DFT results

Crystal & Symmetry & Case & Method & Result \\
\hline
CdI2-type hafnium disulfide & - & +2.4% equibiaxial strain in (0001) & DFT (LDA) & elastic strain energy 12.14 meV atom⁻¹; ⟨σ$_∥$⟩ (tension positive) 3.899 GPa \\
NaNbN$_2$ & R$\bar{3}$m & uniaxial [1$\bar{1}$00] strain of -1% & MACE-MPA-0 (machine-learned potential) & elastic strain energy 1.167 meV atom⁻¹; uniaxial stress (+ tensile, − compressive) -3.054 GPa \\
ordered In$_{0.5}$Ga$_{0.5}$N & Pmc2$_1$ & uniaxial [001] strain of -1.5% & DFT-PBE & elastic strain energy 2.410 meV atom⁻¹ \\
Mo$_4$AlS$_8$ & F$\bar{4}$3m & -1.5% equibiaxial strain in (001) & MACE-MPA-0 (machine-learned potential) & elastic strain energy 3.914 meV atom⁻¹; ⟨σ$_∥$⟩ (tension positive) -2.337 GPa \\
Sc$_2$Ru$_3$Ni$_3$C$_2$ & P$\bar{4}$m2 & -2% equibiaxial strain in (001) & MACE-MPA-0 (machine-learned potential) & elastic strain energy 12.33 meV atom⁻¹; ⟨σ$_∥$⟩ (tension positive) -8.257 GPa \\
Ga$_2$O$_3$ (gallium oxide) & R$\bar{3}$ & uniaxial [0001] strain of +2.4% & DFT-PBEsol & elastic strain energy 3.997 meV atom⁻¹; uniaxial stress (+ tensile, − compressive) 5.310 GPa \\
ordered CrICl$_{0.5}$Br$_{1.5}$ & - & 2D form, both in-plane lattice constants changed by +1% & MACE-MPA-0+D3(BJ) (machine-learned potential) & elastic strain energy 1.245 meV atom⁻¹; mean in-plane stress (σ$_{xx}$ + σ$_{yy}$)/2 (negative in compression) 0.428 N/m \\
Bi$_3$SbTe$_6$ & R3m & -2% equibiaxial strain in (0001) & GFN1-xTB (tight binding) & elastic strain energy 4.500 meV atom⁻¹; ⟨σ$_∥$⟩ (tension positive) -1.210 GPa \\
rutile (titanium dioxide) & - & uniaxial [001] strain of -1.2% & GFN1-xTB (tight binding) & elastic strain energy 1.100 meV atom⁻¹; uniaxial stress (+ tensile, − compressive) -3.205 GPa \\
ordered InTe$_{0.5}$Se$_{0.25}$S$_{0.25}$ & P3m1 & -3% equibiaxial strain in (0001) & r2SCAN+D3(BJ) & elastic strain energy 14.64 meV atom⁻¹; ⟨σ$_∥$⟩ (tension positive) -2.569 GPa \\
Au$_2$AgSn & P$\bar{6}$m2 & -1% equibiaxial strain in (0001) & PET-OMAD-S (machine-learned potential) & elastic strain energy 1.208 meV atom⁻¹; ⟨σ$_∥$⟩ (tension positive) -0.893 GPa \\
Ga$_2$AlN$_3$ & P3m1 & uniaxial [0001] strain of +1.6% & SevenNet-0 (machine-learned potential) & elastic strain energy 2.947 meV atom⁻¹; uniaxial stress (+ tensile, − compressive) 5.193 GPa \\